[PBE0@PBE] monoclinic ordered MgGe0.5Si0.5O3 (space group Cc): calculated Eg (direct) = 6.258 eV
[DSH] orthorhombic MgAsP (space group C222), +2.25% shear strain between [001] and [010]: calculated Eg (direct) = 1.803 eV, median energy of optical transitions = 4.876 eV
[HSE06+D3(BJ)] orthorhombic Au2GeSe3 (space group Cmc21), -1.5% biaxial strain in the (100) plane: calculated Eg (direct) = 1.855 eV
[LDA] monoclinic PbN3Br (space group P21/m): calculated Eg (direct) = 2.810 eV
[evGW0@r2SCAN] orthorhombic PbMgSe2 (space group Amm2), on the lattice of PbCdSe2: calculated Eg (direct) = 1.710 eV
[rev-vdW-DF2] TeI4 (space group I41/amd), +2.25% uniaxial strain along [001]: calculated Eg (direct) = 1.398 eV
[TPSSh] cubic Ne (space group Im-3m), at 1.5 GPa: calculated Eg (direct) = 14.28 eV [measured: Ne (solid, Fm-3m) at ambient pressure: band gap 21.5 eV (solid)]
[optB86b-vdW+U] chalcopyrite CuAlSe2: calculated Eg (direct) = 1.440 eV [measured: band gap 2.67 eV (chalcopyrite)]
[LDA] C2H6N10S2 (space group P-1), at 6 GPa: calculated Eg (direct) = 1.744 eV
[r2SCAN+rVV10] AlBNP (space group C2/m), at 15 GPa: calculated Eg (direct) = 1.818 eV
[r2SCAN+D3(BJ)-ATM] orthorhombic C4H6I2N2Zn (space group Cmcm), at 1 GPa: calculated Eg (direct) = 4.157 eV
[B1WC] C2H2N2O (space group Pnma), at 1 GPa: calculated Eg (direct) = 5.285 eV
[HSE06] rhombohedral PbHfS3 (space group R-3), +1.5% shear strain between [11-20] and [0001]: calculated Eg (direct) = 2.480 eV, elastic strain energy = 0.376 meV/atom, τ = 0.316 GPa
[r²SCAN] PbHg3SSe3 (space group P3m1), -1.5% biaxial strain in the (0001) plane: calculated Eg (direct) = 0.247 eV
[r²SCAN] rhombohedral Sc2GeO4 (space group R-3m), at 1.5 GPa: calculated Eg (direct) = 2.559 eV
[r²SCAN] monoclinic ordered Hf0.5Zr0.5SnS4 (space group C2/m), +1.2% biaxial strain in the (001) plane: calculated Eg (direct) = 0.663 eV
[HSE06] monoclinic KNaZn3O4 (space group Cm), +0.75% biaxial strain in the (001) plane: calculated Eg (direct) = 2.852 eV
[HSE06] rhombohedral ordered Ga0.2In0.6Al0.2N (space group R3m): calculated Eg (direct) = 1.160 eV
[DD-PBE0] monoclinic C6H14N2 (space group P21/c), +1.5% biaxial strain in the (001) plane: calculated Eg (direct) = 7.954 eV
[PBEsol] orthorhombic ordered In0.5Al0.5P0.5As0.5 (space group Pmm2), +3% uniaxial strain along [001], other dimensions held: calculated Eg (direct) = 0.796 eV
[vdW-DF3-opt2] Na2NiO3 (space group C2/m), on the lattice of Na2PdO3: calculated Eg (direct) = 0.663 eV
[M06-SX] tetragonal PbSn2Mg2Te5 (space group I4mm): calculated Eg (direct) = 0.980 eV
[RS-DDH] monoclinic MgHg2STe2 (space group Cm): calculated Eg (direct) = 0.776 eV
[evGW0@r2SCAN] K2NaNF6 (space group Fm-3m): calculated Eg (direct) = 6.337 eV